| crystal | symmetry | system | theory | remark | result |
|---|---|---|---|---|---|
| Ru2CoIrSi8 | R-3m | - | SevenNet-0 (machine-learned potential) | - | lowest optical phonon at the zone centre (negative if imaginary) 33.19 cm⁻¹ |
| GaAl5As6 | Pmm2 | - | PBEsol | - | lowest optical phonon at the zone centre (negative if imaginary) 60.62 cm⁻¹; mean electronic relative permittivity 10.15; long-wavelength refractive index (mean over directions) 3.186 |
| orthorhombic HgZn7Se6Te2 | Amm2, #38 | - | PET-OMAD-S (machine-learned potential) | - | lowest optical phonon at the zone centre (negative if imaginary) 25.40 cm⁻¹ |
| Si2CGe | I-42d | +2% biaxial strain in the (001) plane | GFN1-xTB (tight binding) | - | lowest optical phonon at the zone centre (negative if imaginary) 151.6 cm⁻¹ |
| L12 Pt3Ga | Pm-3m | - | LDA | - | lowest optical phonon at the zone centre (negative if imaginary) 95.41 cm⁻¹ |
| Ru | - | (10-10) in-plane biaxial strain of +1.5% | GFN1-xTB (tight binding) | - | lowest optical phonon at the zone centre (negative if imaginary) 142.5 cm⁻¹ |
| Al2AsSb | R3m | +2% uniaxial strain along [11-20], other dimensions held | PET-MAD-S 1.6 (machine-learned potential) | - | lowest optical phonon at the zone centre (negative if imaginary) 63.16 cm⁻¹ |
| orthorhombic Zr2HfSiO8 | Amm2, #38 | - | MACE-MPA-0 (machine-learned potential) | - | lowest optical phonon at the zone centre (negative if imaginary) -60.81 cm⁻¹ |
| orthorhombic Cs3Cl2Br | Immm, #71 | - | PBEsol | - | lowest optical phonon at the zone centre (negative if imaginary) 40.03 cm⁻¹; mean electronic relative permittivity 2.554; long-wavelength refractive index (mean over directions) 1.598 |
| trigonal Al3As2Sb | P3m1, #156 | (11-20) biaxial strain, ε_∥ = -4.5%, ε_⊥ = 0 | PBE | - | lowest optical phonon at the zone centre (negative if imaginary) 41.29 cm⁻¹ |
| Al3P2As | P3m1 | - | PBE | - | lowest optical phonon at the zone centre (negative if imaginary) 80.31 cm⁻¹ |
| anti-rutile Ti2N | - | uniaxially strained by -1.5% along [100] | MACE-MPA-0 (machine-learned potential) | - | lowest optical phonon at the zone centre (negative if imaginary) 102.2 cm⁻¹ |
| fluorite-type LaH2 | Fm-3m | - | AM05 | - | lowest optical phonon at the zone centre (negative if imaginary) 826.5 cm⁻¹ |
| rock-salt TiN | Fm-3m | +2% biaxial strain in the (001) plane, other dimensions held | MEAM (force field) | - | lowest optical phonon at the zone centre (negative if imaginary) 425.7 cm⁻¹ |
| rhombohedral AlLa3O6 | R-3, #148 | - | SevenNet-0 (machine-learned potential) | - | lowest optical phonon at the zone centre (negative if imaginary) 78.01 cm⁻¹ |
| tetragonal TiHfSr2O6 | I4/m, #87 | - | SevenNet-0 (machine-learned potential) | - | lowest optical phonon at the zone centre (negative if imaginary) -52.21 cm⁻¹ |
| orthorhombic CuCsO2 | Cmcm, #63 | (001) in-plane biaxial strain of +1.5% | PBEsol | - | lowest optical phonon at the zone centre (negative if imaginary) 51.83 cm⁻¹ |
| trigonal SnHg2F6 | P-31m, #162 | - | PBE | doubtful | lowest optical phonon at the zone centre (negative if imaginary) -82.25 cm⁻¹ |
| monoclinic TaPO | P21/c, #14 | - | MACE-MPA-0 (machine-learned potential) | doubtful: it relaxed to a cell whose proportions differ from the given one's by over 8% | lowest optical phonon at the zone centre (negative if imaginary) 33.34 cm⁻¹ |
| rhombohedral Zn3Cu2O5 | R3m, #160 | - | MACE-MPA-0 (machine-learned potential) | - | lowest optical phonon at the zone centre (negative if imaginary) 39.03 cm⁻¹ |
| tetragonal GeBi2S2Te2 | I-4m2, #119 | - | PET-OMat-S (machine-learned potential) | - | lowest optical phonon at the zone centre (negative if imaginary) -155.8 cm⁻¹ |
| monoclinic Ti2ThO6 | C2/m, #12 | uniaxially strained by +3% along [001], zero transverse strain | r²SCAN | - | lowest optical phonon at the zone centre (negative if imaginary) 108.3 cm⁻¹ |
| TaSTe | - | 2D sheet | SevenNet-0 (machine-learned potential) | - | lowest optical phonon at the zone centre (negative if imaginary) 73.81 cm⁻¹ |
| trigonal Zn2HgSeTe2 | P3m1, #156 | - | PBEsol | - | lowest optical phonon at the zone centre (negative if imaginary) 24.13 cm⁻¹ |
| monoclinic Ge4SSe7 | C2, #5 | - | PET-OMat-S+D3(BJ) (machine-learned potential) | doubtful: it relaxed to a cell whose proportions differ from the given one's by over 8% | lowest optical phonon at the zone centre (negative if imaginary) 39.85 cm⁻¹ |
| monoclinic Mn3LiCsO6 | C2, #5 | - | SevenNet-0+D3(BJ) (machine-learned potential) | - | lowest optical phonon at the zone centre (negative if imaginary) -123.5 cm⁻¹ |
| trigonal TiSi2C2Sn | P3m1, #156 | - | SevenNet-l3i5 (machine-learned potential) | - | lowest optical phonon at the zone centre (negative if imaginary) 44.12 cm⁻¹ |
| tetragonal Ni3PdCo3Fe | P-4m2, #115 | - | SevenNet-0 (machine-learned potential) | - | lowest optical phonon at the zone centre (negative if imaginary) 108.5 cm⁻¹ |
| monoclinic AgO | - | (001) in-plane biaxial strain of +1.6% | PBE | - | lowest optical phonon at the zone centre (negative if imaginary) 50.85 cm⁻¹ |
| Al2NP | P3m1 | -2% biaxial strain in the (0001) plane | PBEsol | - | lowest optical phonon at the zone centre (negative if imaginary) 143.4 cm⁻¹ |
| trigonal Cd4SSe2Te | P3m1, #156 | (0001) biaxial strain, ε_∥ = +2%, ε_⊥ = 0 | PET-OMAD-S (machine-learned potential) | - | lowest optical phonon at the zone centre (negative if imaginary) 28.07 cm⁻¹ |
| tetragonal SiC3 | P-4m2, #115 | (001) in-plane biaxial strain of +4.5% | LDA | - | lowest optical phonon at the zone centre (negative if imaginary) 469.6 cm⁻¹; mean electronic relative permittivity 7.108; long-wavelength refractive index (mean over directions) 2.666 |